First-principles data

formula	case	functional	remark	result
α-quartz SiO2(0001) with 9.7 F per nm²	etch step (*O)SiF3 + H(g) → *O• + SiHF3(g) (H• breaking the last Si-O back bond, from the Si side; once the site has reacted with 1 HF), 1.44 nm² cell	r²SCAN+rVV10	not checked against measurements	reactant adsorption energy (negative if bound) -0.04 eV; reaction energy from separated reactants to separated products 2.09 eV; reaction energy from separated reactants to adsorbed products 1.60 eV; desorption energy of the gas-phase product 0.50 eV
Ge(111) covered by 1 ML F (one per top Ge atom)	etch step (*Ge)3GeF + HCl(g) → (*Ge)2GeClF + *GeH (HCl breaking the Ge-Ge back bond), surface area of 1.25 nm² per cell	rev-vdW-DF2//r²SCAN+rVV10	not checked against measurements	adsorption energy before reaction (negative if bound) -0.12 eV; E(product) − E(separated reactants) 0.34 eV
β-Si3N4(0001) with NH2 and NH coverages of 6.0 and 6.0 nm⁻²	etch step (*N)2HfF2 + HCl(g) → (*N)HfClF2 + *NH (HCl breaking the Hf-N back bond; once the site has reacted with 1 HF; Hf in place of the reacting Si atom; the site also has a dative bond to *NH; the site also has a dative bond to *NH2), simulation cell of 1.50 nm²	rev-vdW-DF2//r²SCAN+rVV10	not checked against measurements; a proton is already shared or passed in the adsorbed state	reactant adsorption energy (negative if bound) -1.10 eV
Si(100)-(2×1), with one F on each dimer atom	etch step (*Si)2(*SiF)SiF + NF3(g) → (*Si)(*SiF)SiF2 + *Si(NF2) (NF3 breaking the Si-Si back bond), 1.18 nm² cell	r²SCAN+rVV10	not checked against measurements	reactant adsorption energy (negative if bound) -0.28 eV; reaction energy ΔE at the best site identified (product minus isolated reactants) -2.42 eV
Si0.5Ge0.5(100)-(2×1), with one Cl on each dimer atom	etch step (*Ge)(*GeCl)(*Si)SiCl + H(g) → Si-H-Ge, with the radical bridging the two atoms whose bond has parted (H• breaking the Si-Ge back bond, from the Si side), 1.22 nm² cell	r²SCAN+rVV10	not checked against measurements; one random arrangement of the alloy	adsorption energy before reaction (negative if bound) -0.07 eV
HfF4(-111) slab	ligand transfer F* + HCl → Cl* + HF, which hands Cl to a top Hf atom (originally bonded to 6 F), surface area of 1.78 nm² per cell	RPBE//r²SCAN+rVV10	not checked against measurements	adsorption energy before reaction (negative if bound) 0.47 eV; reaction energy from the separated reactants to the separated products 0.30 eV; reaction energy from the separated reactants to the adsorbed products, before desorption 0.38 eV; E_des of the gaseous product -0.08 eV
amorphous Si2N2O with 1.7 NH2, 3.4 OH and 3.4 NH per nm²	etch step (*N)(*O)2Si(OH) + H2O(g) → (*N)(*O)Si(OH)2 + *OH (H2O breaking the Si-O back bond), at the Si that starts bonded to O at 1.62, O at 1.63, O at 1.63 and N at 1.71 Å, whose 1.63 Å bond breaks, 1.18 nm² cell	r²SCAN+rVV10	not checked against measurements; one patch of a glass that a learned potential made; one site of one small amorphous model; the surface is metastable, as it has a lower form	reactant adsorption energy (negative if bound) -1.01 eV; reaction energy ΔE at the best site identified (product minus isolated reactants) -0.34 eV
H-passivated GaN(0001), except at the reaction site	reaction N2H4(g) + C2H5* → N2H3* + C2H6(g) (exchange with a surface group; the molecule's H atom bonds to the surface group's C atom, and the rest of the molecule stays on the surface) at a surface Ga atom, H adatoms at 0.75 per surface atom, one of them on an adjacent Ga, 1.05 nm² cell	RPBE//r²SCAN+rVV10	not checked against measurements	adsorption energy before reaction (negative if bound) -1.00 eV; reaction energy from separated reactants to separated products -0.75 eV; reaction energy from separated reactants to adsorbed products, before desorption -0.17 eV; product desorption energy -0.57 eV
amorphous Al2O3 with 7.2 F per nm²	ligand transfer F* + Si(CH3)3(NMe2) → NMe2* + SiF(CH3)3, which hands NMe2 to a top Al atom (originally bonded to 2 O and 2 F), 1.11 nm² cell	RPBE//r²SCAN+rVV10	not checked against measurements; one patch of a glass that a learned potential made; the surface is metastable, as it has a lower form	adsorption energy before reaction (negative if bound) -0.09 eV; reaction energy from the separated reactants to the separated products 0.09 eV; reaction energy from the separated reactants to the adsorbed products, before desorption 0.55 eV; E_des of the gaseous product -0.46 eV
bare ZrO2(-111) in the monoclinic phase	reaction ZnEt2 → ZnEt* + Et* (dissociative adsorption), in-plane supercell area of 1.33 nm²	HSE06-D3(BJ)//r²SCAN+rVV10	not checked against measurements	reactant adsorption energy (negative if bound) -1.67 eV; energy of reaction from isolated reactants to product -1.10 eV; ΔE_rxn relative to the separated reactants, best site found -1.25 eV
bare RuO2(110) facet	reaction N2H4 → NHNH2* + H* (dissociative adsorption), A = 1.18 nm² per surface cell	RPBE//r²SCAN+rVV10	not checked against measurements; its electronic state is in doubt; r2SCAN+rVV10's magnetism here may be an artefact	adsorption energy before reaction (negative if bound) -1.34 eV; energy of the product relative to the separated reactants -1.18 eV
otherwise H-covered diamond(001)-2×1	reaction H(g) + F* → HF(g) (abstraction by a radical) at a surface C atom, a neighbouring C bears H, 1.01 nm² cell	ωB97M-V//r²SCAN+rVV10	not checked against measurements	adsorption energy before reaction (negative if bound) 0.04 eV; reaction energy from separated reactants to separated products -0.58 eV; reaction energy from separated reactants to adsorbed products, before desorption -0.98 eV; product desorption energy 0.41 eV
otherwise clean GaAs(001)-c(4×4)α	reaction AsH3(g) + Cl* → AsH2* + HCl(g) (exchange with a surface group; the molecule's H atom bonds to the surface group's Cl atom, and the rest of the molecule stays on the surface) at a surface Ga atom, with H on a neighbouring As, dimer in the middle of its block, 1.28 nm² surface cell	RPBE//r²SCAN+rVV10	not checked against measurements	adsorption energy before reaction (negative if bound) -0.14 eV; reaction energy from separated reactants to separated products 0.46 eV; reaction energy from separated reactants to adsorbed products, before desorption 1.05 eV
H-terminated InN(0001)-(2×2) with N adatoms	reaction GaCl3(g) + H* → GaCl2* + HCl(g) (exchange with a surface group; the molecule's Cl atom bonds to the surface group's H atom, and the rest of the molecule stays on the surface) at a surface N adatom, A = 1.30 nm² per surface cell	HSE06-D3(BJ)//r²SCAN+rVV10	not checked against measurements	adsorption energy before reaction (negative if bound) -3.43 eV; reaction energy from separated reactants to separated products 0.01 eV
SnF4(001) slab	ligand transfer F* + Ga(CH3)3 → CH3* + GaF(CH3)2, which hands CH3 to a top Sn atom (originally bonded to 6 F), surface area of 1.65 nm² per cell	HSE06-D3(BJ)//r²SCAN+rVV10	not checked against measurements; its electronic state is in doubt	adsorption energy before reaction (negative if bound) -0.37 eV
hydroxylated monoclinic HfO2(-111) surface bearing 2.3 terminal OH and 2.3 bridging OH per nm²	reaction O-H* + SnI4 → O-SnI3* + HI (first ligand exchange), in-plane supercell area of 1.31 nm²	r²SCAN+rVV10	not checked against measurements	reactant adsorption energy (negative if bound) -1.41 eV; reaction energy from separated reactants to separated products -0.27 eV; reaction energy from isolated reactants to adsorbed products (before desorption) -0.91 eV; gaseous product desorption energy 0.64 eV